DFT results

| compound | symmetry | system | functional | remark | result |
|---|---|---|---|---|---|
| tetragonal P42/nmc HfO2 with Mg substituting 9.38% of the cation sites and charge-compensating vacancies on 4.69% of the O sites | - | relaxed lattice parameters and positions (zero stress), one Hf29Mg3O61 SQS, no configurational averaging | HSE06 | not checked against measurements; the tetragonal cell is distorted, and is tetragonal only on average; nearer to cubic than to tetragonal | calculated band gap (counting any defect levels) 6.0 eV |
| stack of MoS2, WS2 and WS2 (bottom to top) in AbA BaB CbC stacking | - | stacking listed bottom to top, anions in uppercase, layers strained to a common in-plane lattice constant | rev-vdW-DF2 with spin-orbit coupling | not checked against measurements | calculated band gap 1.1 eV |
| layered hexagonal (held flat) AlN with Hf on 18.8% of the cation sites and compensating vacancies on 6.25% of the cation sites | - | stress-free, one quasi-random Al36Hf9N48 cell | LDA | the same calculation in HSE06 missed its lab check | calculated band gap (counting any defect levels) 1.9 eV |
| the 180° domain wall on (010) in polar orthorhombic (Pca21) HfO2 | - | with the tetragonal pattern reversed and the polar layers in register, which is locally Pbca, strained across the polar axis by +1.5% along a and 0% along b | r2SCAN+rVV10 | not checked against measurements | calculated band gap (of a single domain, on the supercell's k-mesh) 5.0 eV; calculated band gap (with the walls, on the supercell's k-mesh) 4.9 eV; valence band edge relative to a single domain's -0.01 eV; conduction band edge relative to a single domain's -0.11 eV |
| HfO2 in the tetragonal P42/nmc phase with 18.8% silicon substitution on the cation sublattice | - | relaxed lattice parameters and positions (zero stress), one Hf26Si6O64 SQS, no configurational averaging | HSE06 on r2SCAN+rVV10 geometries | not checked against measurements; the tetragonal cell is distorted, and is tetragonal only on average | calculated band gap (counting any defect levels) 5.8 eV |
| polar orthorhombic (Pca21) HfO2 with Nd on 6.25% of the cation sites and compensating vacancies on 1.56% of the O sites | - | (001) film at +2% biaxial strain, one quasi-random Hf30Nd2O63 cell | HSE06 on r2SCAN+rVV10 geometries | not checked against measurements; 4f levels left out | calculated band gap (counting any defect levels) 4.9 eV |
| Pca2₁ Hf0.5Zr0.5O2 with 6.25% La on cation sites, compensated by vacancies on 1.56% of O sites | - | Hf15Zr15La2O63 SQS supercell, one configuration, matched to the polar phase's (111) plane at 0% biaxial strain, own lowest-energy orientation | HSE06 on r2SCAN+rVV10 geometries | not checked against measurements | calculated band gap (counting any defect levels) 5.0 eV |
| tetragonal (P42/nmc) ZrO2 with uncompensated O vacancies on 6.25% of the O sites | - | Zr32O60 supercell, cell shape and volume relaxed to zero stress | HSE06 on r2SCAN+rVV10 geometries | not checked against measurements | calculated band gap (counting any defect levels) 1.5 eV |
| wurtzite Al0.75Sc0.25N with Ca on 18.8% of the cation sites and compensating vacancies on 6.25% of the N sites | - | stress-free, one quasi-random Al27Sc12Ca9N45 cell | HSE06 on r2SCAN+rVV10 geometries | this method missed its lab check | calculated band gap (counting any defect levels) 2.2 eV |
| monoclinic (P21/c) HfO2 with La on 3.12% of the cation sites and Nb on 3.12% of the cation sites | - | stress-free, one quasi-random Hf30LaNbO64 cell | r2SCAN+rVV10 | not checked against measurements | calculated band gap (counting any defect levels) 3.4 eV |
| perovskite phase of SrHfO3 | - | Pnma phase, (001) film biaxially strained by +2% | r2SCAN+rVV10 | not checked against measurements | calculated band gap 4.6 eV |
| tetragonal P42/nmc Hf0.5Zr0.5O2 with Gd substituting 6.25% of the cation sites and charge-compensating vacancies on 1.56% of the O sites | - | Hf15Zr15Gd2O63 SQS supercell, one configuration, matched to the polar phase's (001) plane at -2% biaxial strain, own lowest-energy orientation | HSE06 on r2SCAN+rVV10 geometries | not checked against measurements; 4f levels left out | calculated band gap (counting any defect levels) 5.7 eV |
| AbA BcB CbC BcB polytype of 4-layer MoS2 | - | anion positions in capital letters, lowest atomic plane first | optB86b-vdW | not checked against measurements | calculated band gap 1.0 eV |
| C-doped m-ZrO2 (P21/c), 12.5 cat% C | - | relaxed lattice parameters and positions (zero stress), one Zr28C4O64 SQS, no configurational averaging | HSE06 on r2SCAN+rVV10 geometries | not checked against measurements | calculated band gap (counting any defect levels) 4.2 eV |
| Al:HfO2 (polar Pca2_1, 12.5% cation substitution, adjacent cation planes ⊥ a filled in sequence, compensating vacancies on 3.12% of O sites) | - | Hf28Al4O62 supercell, cell shape and volume relaxed to zero stress | r2SCAN+rVV10 | not checked against measurements | calculated band gap (counting any defect levels) 4.6 eV |
| perovskite-type SrTiO3 in which lanthanum replaces 1 of the strontium atoms and aluminum replaces 1 of the titanium atoms in 4 formula units | - | coherent epitaxial (001) film on LaNiO3, most stable of the arrangements tested, P2 structure | r2SCAN+rVV10 | not checked against measurements; for one orientation of the dopants | calculated band gap 2.4 eV |
| ZrO2 (Pca2₁) doped with Ge at 6.25% of the cation sublattice | - | ε = -1% (biaxial), (111) film, Zr30Ge2O64 SQS supercell, uniform P reversal, spacer and polar layers trading places | HSE06 on r2SCAN+rVV10 geometries | - | calculated band gap (at the transition state) 5.7 eV |
| Pca2₁ HfO2 with 6.25% Gd on cation sites, compensated by vacancies on 1.56% of O sites | - | (111) layer biaxially strained by +1%, one Hf30Gd2O63 quasirandom cell, no configurational averaging | PBEsol | not checked against measurements; 4f levels left out | calculated band gap (counting any defect levels) 3.4 eV |
| polar orthorhombic (space group No. 29) HfO2 with Sc on 6.25% of cation sites, compensating V_O on 1.56% and uncompensated V_O on 3.12% of O sites | - | relaxed lattice parameters and positions (zero stress), one Hf30Sc2O61 SQS, no configurational averaging | HSE06 on r2SCAN+rVV10 geometries | not checked against measurements | calculated band gap (counting any defect levels) 2.1 eV |
| Be-doped monoclinic HfO2 (P21/c) with Be on 3.12% of cation sites and charge-compensating vacancies on 1.56% of O sites | - | Hf31BeO63 SQS supercell, one configuration, matched to the polar phase's (001) plane at -2% biaxial strain, own lowest-energy orientation | PBEsol | not checked against measurements | calculated band gap (counting any defect levels) 3.8 eV |
| Pca2₁ ZrO2 with 12.5% Sb on cation sites, compensated by vacancies on 3.12% of O sites | - | stress-free, one Zr28Sb4O62 SQS, homogeneous ferroelectric reversal, oxygen shifting across the cation planes via the Pbcm phase | HSE06 on r2SCAN+rVV10 geometries | - | calculated band gap (at the transition state) 3.0 eV |
| antipolar orthorhombic (Pbca) Hf0.5Zr0.5O2 with Lu on 18.8% of the cation sites and compensating vacancies on 4.69% of the O sites | - | stress-free, one quasi-random Hf13Zr13Lu6O61 cell | HSE06 on r2SCAN+rVV10 geometries | not checked against measurements; a more distorted form of the stress-free antipolar phase is lower | calculated band gap (counting any defect levels) 5.5 eV |
| Ba2HfO4 (barium hafnium oxide) | No. 139 | - | r2SCAN+rVV10 | this method missed its lab check | calculated band gap 3.8 eV |
| Ca-doped monoclinic ZrO2 (P21/c) with Ca on 3.12% of cation sites and charge-compensating vacancies on 1.56% of O sites | - | Zr31CaO63 SQS supercell, one configuration, matched to the polar phase's (111) plane at +2% biaxial strain, own lowest-energy orientation | HSE06 on r2SCAN+rVV10 geometries | not checked against measurements | calculated band gap (counting any defect levels) 5.1 eV |